First-principles data

PBEsol gives orthorhombic Al4NAs3 [Pmm2] a near-Fermi-level density of states (DOS, window half-width ≈ 0.2 eV) of 0.046 states/eV per atom, a Voigt–Reuss–Hill shear modulus of 45.13 GPa, an isotropic Young's modulus in the Voigt–Reuss–Hill (VRH) scheme of 115.0 GPa, a Poisson's ratio (Voigt–Reuss–Hill average) of 0.275, an empirical-model Hv of 6.814 GPa and a polycrystalline longitudinal sound velocity of 6.187 km s⁻¹.
HSE06@PBE gives an ultrathin sheet of AgBiCl4 (uniaxial ε = +1% along the shortest lattice translation) an ionisation energy of 7.40 eV.
HSE06@PBE gives BaSeO4 [F-43m] a calculated VBM–CBM gap of 5.30 eV.
PET-MAD-S 1.6 (machine-learned potential) gives CsTlAs2F12 [P-1] (-2.4% biaxial strain in the (001) plane) a volume of 15.7 Å^3/atom.
rev-vdW-DF2 gives monoclinic W2MoGe3Si3 [Cm] (+0.75% equibiaxial strain in (001)) a near-Fermi-level density of states (DOS, window half-width ≈ 0.2 eV) of 0.162 states/eV per atom.
PBE predicts that orthorhombic Au4PbSnP4 [Amm2] (-2.25% equibiaxial strain in (001)) has an energy difference ΔE with respect to the unstrained lattice of 11.83 meV atom⁻¹ and an average of the two in-plane principal stresses (tension taken as positive) of -4.132 GPa.
PBE gives tetragonal ZrWC2 [P4/mmm] (in the ZrTaC2 lattice) a D(EF) of 0.389 states/eV per atom and a mean carrier speed at the Fermi energy of 7.001 10⁵ m/s.
PBE predicts that FeCoNi2B2 [Fmm2] (+0.75% shear strain between [100] and [010]) has a net spin moment of 0.53 Bohr magnetons per atom.
LDA gives B20 MnSi [P213] (+0.8% uniaxial strain along [111]) a net spin moment of 0.31 Bohr magnetons per atom. As measured, unstrained MnSi (B20, P213) has a saturation moment per atom of 0.2 μB (spontaneous moment per Mn; helimagnetic in zero field).
PET-OMAD-S (machine-learned potential) predicts that LaY5O9 [Cm] (+1.6% biaxial strain in the (001) plane) has a volume of 14.3 Å^3/atom.
LDA gives an ultrathin sheet of BiSbTe3 (remark: without LO-TO splitting) a highest optical phonon frequency at Γ of 173 cm⁻¹.
r²SCAN gives HfWN2 [P-6m2] (-1.5% uniaxial strain along [1-100]) a unit-cell edge length a of 3.119 Å, a length of lattice vector c of 10.30 Å, a ρ_calc of 14.78 g/cm3, an average nearest-neighbor distance of 2.187 Å, a shortest W nearest-neighbour distance of 2.159 Å and a longest W bond length in the first coordination shell of 2.254 Å.
LDA gives orthorhombic Fe7Co [Cmmm] a net spin moment of 2.22 Bohr magnetons per atom.
PBE gives tetragonal Ti2CO2 [I-4m2] a volume of 14.3 Å^3/atom.
PET-OMAD-S (machine-learned potential) predicts that trigonal MgGeN2 [P3m1] has a volume of 12.0 Å^3/atom.
HSEsol predicts that rutile TiO2 [P42/mnm] (-1% uniaxial strain along [100]) has a calculated smallest valence-to-conduction band gap at the same k-point of 3.297 eV. When unstrained TiO2 (rutile, P42/mnm) is measured, the smallest direct gap is 3.2 eV.